Within DFT (r2SCAN), an O atom (bonded to 2 In and 1 Ga; 3.25 Å from the defect) at interstitial H (charge +1; as a hydroxyl; nearest metals Zn at 2.4 Å, In at 2.5 Å, Ga at 2.6 Å, Ga at 2.9 Å and In at 2.9 Å) in amorphous indium gallium zinc oxide with an atomic ratio of In:Ga:Zn = 3:1:2 (remark: not checked against measurements; a learned potential made the glass; includes a lasting rearrangement of the glass; without the cell's charged background, about 0.2 eV higher per unit of positive charge; with the core hole its sign may differ) is found to have an O 1s XPS binding energy shift (initial-state approximation) referenced to the mean of all O sites in the defect-free film of -0.61 eV and a change in the atom's initial-state O 1s binding energy on introducing the defect of -0.59 eV.
Sr-doped, O-deficient tetragonal ZrO2 (P42/nmc) with Sr on 3.12% of cation sites and compensating vacancies on 1.56% of O sites (stress-free, Zr31SrO63 SQS supercell, one configuration) was studied in r2SCAN+rVV10, where its effective CN of Sr equals 6.9, its mean bond length at Sr sites equals 2.439 angstrom, its effective CN of Zr equals 6.6, its mean bond length at Zr sites equals 2.152 angstrom, its effective CN of O equals 3.3 and its mean bond length at O sites equals 2.155 angstrom.
An O atom (neighbours In at 2.09 Å (which has 6 O), In at 2.15 Å (6 O), In at 2.18 Å (6 O), In at 2.32 Å (6 O)) in amorphous In2O3 (defect-free, quenched sample 2, 1 eV broadening, energy scale calibrated to ZnO's measured peak) was studied in r2SCAN with a full core hole (remark: such values missed their lab check; a learned potential made the glass), where its O K-edge onset energy (σ = 0.25 Mb) equals 531.51 eV, its spectral centroid Ec of the oxygen K-edge absorption in the range 528 to 548 eV equals 538.25 eV, its O K-edge XAS peak position (1st of 2 peaks) equals 533.9 eV and its O K-edge photoabsorption peak location (no. 2 of 2) equals 538.0 eV.
Within hybrid DFT (HSE06), a vacancy of Ga in CuAu-I ordered InGaAs2 [P-4m2] (an ordered alloy, in its lowest form at each charge) (remark: not checked against measurements) is found to have a lowest eigenvalue of the elastic dipole tensor in charge state -3, with the Fermi level at the VBM (positive for lattice expansion) of -7.0 eV, a second-largest principal value of the elastic dipole tensor Pij at q = -3 with the Fermi level at the valence band edge (positive sign for expansion) of -7.0 eV and a highest elastic dipole principal value for the defect with charge -3, Fermi level at the top of the valence band (expansion positive) of -1.5 eV.
The (201) face of PtSi [Pnma, No. 62] (outer planes as cut: Si/Pt/Pt/Si at depths of 0.0/0.1/1.1/1.2 Å, axes: 5.7 × 3.6 × 6.0 Å) was studied in RPBE//rev-vdW-DF2 (remark: not checked against measurements), where its specific surface energy equals 1.26 J/m2.
Within HSE06-D3(BJ)//r2SCAN+rVV10, WCl5 adsorbed on a full inhibitor layer of bis(dimethylamino)dimethylsilane (bound by SiMe2(NMe2)2 + H* → SiC4H12N* + C2H7N; 2.1 per nm²) on a-SiO2 slab with 4.1 surface OH per nm² (surface cell area 1.45 nm²) (remark: not checked against measurements; one patch of a glass that a learned potential made; the slab has a lower form) is found to have a molecular adsorption energy (negative if bound) of -1.10 eV.
Within r2SCAN+rVV10, polar orthorhombic (Pca21) ZrO2 with Gd on 3.12% of the cation sites, Ga on 3.12% of the cation sites and compensating vacancies on 1.56% of the O sites (stress-free, one quasi-random Zr30GdGaO63 cell, uniform polarization reversal through the tetragonal structure) (remark: this method missed its lab check; real films switch at far lower fields) is found to have a forward-switching intrinsic Ec, from the steepest gradient of the energy–polarization path of 6.4 MV/cm and an intrinsic coercive field from the maximum slope of the switching path, backward of 5.4 MV/cm.
the step Si2H6* + F* → SiH3SiH2* + HF* on the Si-terminated (112) facet of the tetragonal phase of MoSi2 was studied in optB88-vdW//rev-vdW-DF2 (remark: the same calculation in rev-vdW-DF2 missed its lab check; a lower path, on which other bonds change too, may exist), where its transition-state energy relative to the separately adsorbed reactants equals 1.98 eV.